Sc4ZrN5 in I4/m ((100) biaxial strain, ε = -1%) was studied in r²SCAN, where its density of states N(E) averaged over approximately E_F ± 0.2 eV equals 0.140 states/eV per atom, its E_strain equals 3.776 meV per atom and its average in-plane stress (tensile positive) equals -5.371 GPa.
Within revTPSS, ScTaC2 in Pmmn ([100] axis strained uniaxially by -3%) is found to have a density of states N(E) averaged over approximately E_F ± 0.2 eV of 0.152 states/eV per atom.
Within LAK, TiNi3 in P63/mmc is found to have a density of states N(E) averaged over approximately E_F ± 0.2 eV of 0.295 states/eV per atom.
Within DFT-LDA, Rh2Al2Si in P-3m1 (on the lattice of Co2Al2Si) is found to have a density of states N(E) averaged over approximately E_F ± 0.2 eV of 0.338 states/eV per atom.
Within r²SCAN, fcc Cr is found to have a density of states N(E) averaged over approximately E_F ± 0.2 eV of 1.703 states/eV per atom, a ⟨v_F⟩ of 3.287 10⁵ m/s and a total energy with respect to the body-centered cubic phase of 460.5 meV per atom.
Within GGA-PBEsol, MnAl in P4/mmm (-2.25% uniaxial strain along [001]) is found to have a density of states N(E) averaged over approximately E_F ± 0.2 eV of 0.544 states/eV per atom, a ⟨v_F⟩ of 4.543 10⁵ m/s, a spin polarisation near the Fermi level of -41.73 %, a largest local magnetic moment (spin contribution) of 2.234 Bohr magnetons, an E_strain of 1.443 meV per atom and an applied uniaxial stress (σ > 0 for tension) of -1.587 GPa. Measurements on unstrained MnAl (τ, P4/mmm) find an ordered moment of 1.94 μB (for Mn).
MoCr4Al in F-43m ([110] axis strained uniaxially by +1.5%) was studied in MS1, where its density of states N(E) averaged over approximately E_F ± 0.2 eV equals 0.521 states/eV per atom, its E_strain equals 2.304 meV per atom and its applied uniaxial stress (σ > 0 for tension) equals 3.918 GPa.
Within DFT-LDA, In4Cd3 in R-3m (under 3 GPa pressure) (remark: doubtful) is found to have a density of states N(E) averaged over approximately E_F ± 0.2 eV of 0.384 states/eV per atom.